{"compound": "BaSr₃Au₄Sn₂", "space_group": "C2, no. 5", "method": "LDA", "remark": "doubtful: it includes the strain energy of another functional's geometry", "formation energy referenced to the Immm phases of Ba₂Au₂Sn and Sr₂Au₂Sn [meV/atom]": 6.918}
{"compound": "Zn₆S₅Se", "space_group": "C222, no. 21", "system": "neutral S vacancy (site 1 of 3), 24-atom cell, from the pure elements", "method": "HSE06", "energy of formation [eV]": 4.0}
{"compound": "CsPb2Cl5", "space_group": "Immm", "system": "(100) surface, 10.8 Å film", "method": "r2SCAN+rVV10", "electron affinity χ [eV]": 2.8}
{"compound": "Ti₃Nb₂", "space_group": "I4/mmm, no. 139", "method": "OFR2", "remark": "doubtful: it includes the strain energy of another functional's geometry", "E_form [eV/atom]": 0.1}
{"compound": "PdAu2Zn6", "space_group": "C2/m", "system": "(001) surface, 7.8 Å film", "method": "mBEEF", "remark": "doubtful", "work function φ [eV]": 4.7}
{"compound": "PtCoO₂ delafossite", "system": "Ag-for-Pt substitution, 25% Ag", "method": "r2SCAN+rVV10", "average DOS within approximately ±0.4 eV of the Fermi level [states/eV per atom]": 0.186}
{"compound": "CoCuSnBi", "space_group": "P3m1, no. 156", "system": "neutral Bi vacancy, 36-atom cell", "method": "EV93", "average DOS within approximately ±0.4 eV of the Fermi level [states/eV per atom]": 0.681}
{"compound": "PbSn₂S₃", "space_group": "P3̄m1, no. 164", "system": "(112̄0) face, 8.2 Å film", "method": "r2SCAN+rVV10", "ionization energy [eV]": 4.6}